(100) face of bare copper, ordered monolayer of the thiol C12H26S (R-SH → RS* + ½ H2, R = dodecyl), coverage 5.26 molecules nm⁻², 2 per surface cell / rev-vdW-DF2 (remark: this kind of calculation missed its lab check; without the metal adatoms that real thiolates bind; such tilts were far too large) / average tilt of the tails away from the perpendicular to the surface: 28.5 °